First-principles data

According to vdW-DF3-opt2, trigonal Be8Se7O (space group P3m1) has a BeO–BeSe mixing energy (P63mc endmembers as reference) of 129.8 meV/atom.